First-principles data

Formula, Symmetry, Theory, Volume [Å³/atom]
Zr2N, No. 136, MACE-MPA-0 (machine-learned potential), 16.3